DFT results

According to ωB97X-D3(BJ), gaseous Hf(NMe2)3(NSi2H6) (name: tris(dimethylamido)(disilylamido)hafnium) has a minimum Hf–N distance between central atom and ligand of 2.032 Å, a longest centre–ligand distance r_max(Hf–N) of 2.093 Å, a smallest nitrogen–hafnium–nitrogen angle of 105 ° and a largest nitrogen–hafnium–nitrogen bond angle of 114 °.